First-principles data

Crystal; Space group; System; Functional; Remark; Result; lab value
titanium orthosilicate(100); Cmmm, #65; 6.3 Å thick film; HSEsol; -; calculated lowest direct band-gap energy E_dir 5.096 eV; -
HfTiNbN3 (hafnium titanium niobium nitride); Imm2, #44; neutral Hf vacancy (V_Hf), 30-atom cell, chemical potentials of the pure elements; LDA; doubtful: it includes the strain energy of another functional's geometry; defect formation enthalpy ΔHf 3.43 eV; -
Pb3S2Se(110); I4/mmm, #139; 12.0 Å thick film; GGA-PBEsol; -; surface energy σ 0.22 J m⁻²; -
LaVN2F2; Imma; -; PW91; doubtful; direction-averaged hole mass mh (harmonic mean) 1.414 mₑ; -
wurtzite silicon carbide(11-20); -; 9.2 Å film with H-terminated surfaces; GGA-PBEsol; -; electron affinity χ 2.40 eV; -
indium(I) iodide; Cmcm, #63; two-dimensional (2D) nanosheet, N = 2 layers; LDA; -; ionization energy 5.05 eV; -
Fe-Co-Ni compound Fe3Co10Ni; P3m1, #156; Cr-on-Fe substitution (Cr_Fe) (site 2 of 3), x_Cr = 11.1%; GGA-PBEsol; doubtful; "density of states within about 0.4 eV of the Fermi energy 1.185 states/eV per atom; spin polarization near the Fermi level -28.99 %; net spin magnetic moment per cell 62.06 μ_B; largest local magnetic moment (spin contribution) 2.150 μ_B"; -
TaMoN2 (tantalum molybdenum nitride); P-3m1, #164; neutral N vacancy (V_N), 36-atom cell, chemical potentials of the pure elements; GGA-PBEsol; -; defect formation enthalpy ΔHf 2.91 eV; -
Ba2TiNbO6; P4/mmm; Sn substituting for Ti, 1 in 4; GGA-PBE; -; ΔE_sub 4.96 eV; -
NbWS3Se; P3m1; Zr substituting for Nb, 1 in 4; LDA; -; density of states within about 0.4 eV of the Fermi energy 0.374 states/eV per atom; -
magnesium sulphide; P63mc, #186; -; PBE0; -; "calculated largest spacing between adjacent energy levels near the Fermi level 5.231 eV; calculated energy gap between occupied and unoccupied states 5.231 eV"; -
Ba3SrSc2Nb2O12; P4mm, #99; -; LDA; doubtful: it includes the strain energy of another functional's geometry; ΔH_mix relative to Ba2ScNbO6 (P4/mmm) and Sr2ScNbO6 (P4/mmm) 0.193 meV per atom; -
gallium(III) nitride(10-10); -; 5.5 Å thick film; HSE06@PBE; -; calculated lowest direct band-gap energy E_dir 3.154 eV; bulk GaN (2H, P63mc): band gap 3.39 eV (direct)
ScGaN2 (scandium gallium nitride); P3m1, #156; -; GLLB-SC; -; calculated lowest direct band-gap energy E_dir 3.782 eV; -
Ge2SSe3; -; neutral Se vacancy (V_Se) (site 3 of 3) in a sheet, 36-atom supercell; GGA-PBEsol; doubtful; electron work function 5.25 eV; -
Sc2TaNbO8 (scandium tantalum niobium oxide); Immm, #71; (001) slab, 10.3 Å thick film; GGA-PBE; -; ionization energy 7.00 eV; -